[r²SCAN] Zr3Ir2PdAl3 (space group P-62m): enthalpy of formation = -0.98 eV atom⁻¹
[vdW-DF-C09] Ta6GaAl (space group P-6m2, hexagonal) (remark: doubtful: it includes the strain energy of another functional's geometry): enthalpy of formation = 0.01 eV atom⁻¹